| compound | symmetry | theory | remark | formation energy [eV per atom] |
|---|---|---|---|---|
| hexagonal La2AgZn3 | P-6m2 | DFT (PBEsol) | - | -0.3 |
| orthorhombic HfS2 (hafnium disulfide) | Pca2_1 | DFT (r2SCAN) | - | -1.7 |
| GaIn2BP4 | Amm2 | r2SCAN+D4 | doubtful: it includes the strain energy of another functional's geometry | -0.2 |
| cubic Sc3GaPb | Pm-3m | PET-OMAD-S (machine-learned potential) | - | -0.2 |
| tetragonal Ru4GeSi | P4/mmm | MS-PBEl | - | 0.1 |
| tetragonal Ca4Cd4SiGe3 | I4mm | r2SCAN+SOC | - | -0.5 |
| tetragonal Hf2WRu | P4/mmm | DFT-LDA | - | -0.3 |
| InGa3SbAs3 | Amm2 | DFT-LDA | doubtful: it includes the strain energy of another functional's geometry | -0.2 |
| tetragonal Na2InPS4 | I-42m | r2SCAN+SOC | - | -0.8 |
| tetragonal LaPtAs | I4_1md | DFT (PBEsol) | - | -1.3 |
| hexagonal Ca2PdZnP2 | P-6m2 | rVV10 | - | -0.9 |
| tetragonal MoFe2ScN | P4/mmm | DFT (r2SCAN) | not the ground state | -0.1 |
| cubic HfZr3Ru4Sb4 | P-43m | PET-MAD-S 1.6 (machine-learned potential) | - | -0.6 |
| monoclinic CaLaLiS3 | C2/m | PET-MAD-S 1.6 (machine-learned potential) | - | -2.2 |
| In2Al5P3Sb4 | R3m | hybrid DFT (HSE06) | - | -0.3 |
| rhombohedral RbAlC2O6 | R-3 | r2SCAN-L | - | -2.0 |
| Ga3Al2N4As | R3m | SevenNet-l3i5 (machine-learned potential) | doubtful: it relaxed to a cell whose proportions differ from the given one's by over 8% | -0.7 |
| K2AuAgS2 | C2/m | SevenNet-l3i5 (machine-learned potential) | - | -0.7 |
| cubic MnIrCoGe | F-43m | r2SCAN-L | - | -0.3 |
| monoclinic SrCa3Se8 | P2 | OFR2 | - | -1.4 |
| RbCu2VS4 | Ama2 | DFT (r2SCAN) | - | -1.0 |
| LaYMo2B2N2 | P4mm | revTPSS | - | -0.9 |
| tetragonal KCdAs | P4/nmm | DFT (r2SCAN) | - | -0.6 |
| ScIn2AlN4 | C2/m | DFT-LDA | doubtful: it includes the strain energy of another functional's geometry | -0.9 |
| tetragonal MoIrPt8 | P4/m | r2SCAN+SOC | doubtful: it includes the strain energy of another functional's geometry | -0.1 |
| cubic Nb6RhGa | Pm-3 | hybrid DFT (HSE06) | - | -0.3 |
| chalcopyrite Ga2PAs | - | PET-OMat-S+D3(BJ) (machine-learned potential) | - | -0.3 |
| monoclinic KRbLi2ZrTe4 | P2 | PET-OMAD-S (machine-learned potential) | - | -1.0 |
| trigonal GaInAl2O6 | P-3m1 | mBEEF | - | -2.6 |
| trigonal SnGe9Si2 | P3m1 | PET-MAD-S 1.6 (machine-learned potential) | - | 0.1 |
| orthorhombic NbMoN | Pmn2_1 | DFT (PBEsol) | - | -0.7 |
| CsRb3Se2 | P-4m2 | r2SCAN+D3(BJ) | doubtful: it includes the strain energy of another functional's geometry | -1.3 |